Crystal & Space group & Case & Functional & Result \\
\hline
HfTiC2 & P4/mmm & - & PET-OMAD-S (machine-learned potential) & C$_{44}$ 131.4 GPa; Poisson's ratio (Hill) 0.235; polycrystalline P-wave velocity 7.041 km/s; S-wave velocity of the polycrystalline material 4.144 km/s; Debye characteristic temperature from elastic data 611.6 K \\
Lu$_2$TeS & R3m & - & DFT (PBEsol) & volume 22.1 Å^3/atom \\
TaVTi4Ga2 & I4/mmm & +2% biaxial strain in the (001) plane & PBEsol+DMFT & maximum long-time d-shell magnetic moment in the paramagnetic phase 1.437 μB; max. instantaneous d moment 2.276 μB; ratio of the quasiparticle effective mass to the band mass 1.771 \\
Zr$_6$CN$_5$ & P$\bar{3}$m1 & - & mBEEF & formation energy from the elements -1.73 eV per atom \\
Sr$_2$ZnBi$_2$ & Cmc2$_1$ & - & HSE06 hybrid DFT & highest Γ-point phonon frequency of the simulation cell 150.7 cm-1 \\
Zn$_4$CsP$_2$As & No. 123 & - & HSE06 hybrid DFT & volume 22.6 Å^3/atom \\
VNb$_4$N$_5$ & P$\bar{6}$m2 & - & HSE06 hybrid DFT & C$_{33}$ 898.9 GPa; C$_{44}$ 244.8 GPa; Poisson's ratio (Hill) 0.211; polycrystalline P-wave velocity 9.287 km/s; S-wave velocity of the polycrystalline material 5.618 km/s; Debye characteristic temperature from elastic data 851.8 K \\
Zr$_4$C$_3$P & Pm$\bar{3}$m & - & r2SCAN meta-GGA & B$_0$ 199 GPa \\